{"compound": "CsTaSe₃", "space_group": "No. 194", "method": "HSEsol", "formation energy [eV per atom]": -1.1}
{"compound": "Li4Sn", "space_group": "I-42d", "method": "r²SCAN", "formation energy [eV per atom]": -0.4}
{"compound": "nickel subsulfide (Ni₃S₂)", "space_group": "No. 113", "method": "r²SCAN", "formation energy [eV per atom]": -0.4, "measured": "Ni3S2 (R32): formation enthalpy = -210 kJ/mol"}
{"compound": "TaNi₃Ga₂", "space_group": "No. 164", "method": "r²SCAN", "formation energy [eV per atom]": -0.3}
{"compound": "RbPt₄P", "space_group": "No. 85", "system": "spin-unpolarized", "method": "r²SCAN", "formation energy [eV per atom]": -0.2}
{"compound": "CsNiO2", "space_group": "C2/m", "method": "r²SCAN+U", "formation energy [eV per atom]": -1.2}
{"compound": "VCrIr₆", "space_group": "No. 225", "method": "GGA-PBEsol", "formation energy [eV per atom]": -0.3}
{"compound": "MgNb2N4", "space_group": "Pm", "method": "r²SCAN", "formation energy [eV per atom]": -1.0}
{"compound": "double perovskite Sr₂CrRuO₆", "space_group": "No. 225", "method": "r²SCAN", "formation energy [eV per atom]": -2.4}
{"compound": "Tm₃AuO", "space_group": "No. 221", "method": "GGA-PBE", "formation energy [eV per atom]": -1.5}
{"compound": "LiLuO₂", "space_group": "No. 166", "method": "GGA-PBE", "formation energy [eV per atom]": -2.8}
{"compound": "thallium bismuth selenide (TlBiSe₂)", "space_group": "No. 160", "method": "r²SCAN+rVV10", "formation energy [eV per atom]": -0.5}